Calculated properties

Crystal  Case  Theory  Remark  P–O distance (attacked atom to leaving atom) [Å]  Distance from the molecule-derived Br to the attacked P site [Å]  Separation of the migrating hydrogen from the molecule-derived bromine [Å]  Distance between the leaving-group oxygen and the transferring hydrogen [Å]
borophosphosilicate glass (Si₂₈B₆P₄O₇₅, B:P:Si = 3:2:14)  reaction P-O + HBr → P-Br + H-O of one molecule with one P-O bond, single typical bond, r = 1.56 Å, nearest neighbors 4 O for the attacked P and 1 P + 1 Si for the leaving O, θ = 138° at that O, molecule alongside but not yet reacted  r2SCAN+rVV10  the glass is a bond-switching model  1.56  5.56  1.49  5.13